Computed values

[GGA-PBEsol] VMn5Ga4 (space group P4/mmm), (110) surface, 8.0 Å film (remark: doubtful): electronic density of states near the Fermi level (within about 0.2 eV) = 0.787 states/eV per atom, spin polarization around the Fermi energy = -28.61 %, largest local spin magnetic moment μ_spin = 3.018 μB
[rev-vdW-DF2] TiWN2 (space group P3m1): electronic density of states near the Fermi level (within about 0.4 eV) = 0.578 states/eV per atom
[HSE] ZnSe (space group Pmmn), (010) surface, 6.1 Å film: theoretical band gap E_g = 2.86 eV; vs experimental value: bulk ZnSe (phase not stated): band gap 2.8 eV (77 K)
[GGA-PBEsol] Ta6Ru5Rh, (100) surface slab, approximately 12 Å in thickness, {110}-oriented in the parent tetragonal frame, iron in place of the outermost ruthenium: total magnetic moment per atom = 0.14 Bohr magnetons per atom
[r²SCAN] Cr3Si (space group Pm-3n), Y substituting for Cr, 1 in 24: substitutional energy = 3.75 eV
[BEEF-vdW] MgAu6Zn5(001) (space group Immm), 13.1 Å thick: theoretical band gap E_g = 0.00 eV
[MACE-MPA-0 (machine-learned potential)] NiAl5 (space group P-3m1): lowest optical phonon frequency at Γ (imaginary shown as negative) = 70.21 cm^-1
[HSE] Ni2ZrSnO6 (space group R3), neutral Sn vacancy, 40-atom cell (remark: not the ground state): theoretical widest band gap in the vicinity of the Fermi level = 1.433 eV, theoretical HOMO-LUMO energy gap ΔE_HL = 0.000 eV, total spin moment m_s of the cell = 12 μB, largest local spin magnetic moment μ_spin = 1.712 μB
[GGA-PBEsol] GeAs5 (space group C2/m): mass density = 6.398 g/cm³, average nearest-neighbor distance ⟨d_NN⟩ = 2.668 Å, a = 11.38 Å, length of lattice vector b = 3.788 Å, unit cell dimension c = 6.585 Å, β angle of the conventional unit cell = 125.1 degrees
[PBEsol+DMFT] zinc metagermanate ilmenite, Fe substitutional on Zn (Fe(Zn)), substituted fraction x = 1/8: maximum dynamically screened moment of a d shell in the paramagnetic state = 3.858 μB, maximum instantaneous local moment of a d shell = 3.877 μB
[HSE] Ti3AuH3 (space group Pm-3n): electronic density of states near the Fermi level (within about 0.4 eV) = 0.228 states/eV per atom
[HSE12] YCuO3 (space group Pnma): theoretical E_g^dir = 2.236 eV